First-principles data

Task: estimate the harmonic transition-state theory on r²SCAN+rVV10//rev-vdW-DF2 result for CH2OH_ads → HCHO_ads + H_ads on aluminum-terminated Al3Ta(110) (remark: the same calculation in rev-vdW-DF2 missed its lab check on barriers; a lower minimum than the products' lies just after the saddle).
Answer: log10 of the backward rate constant in site⁻¹ s⁻¹ at 300 °C and unit coverages 8.0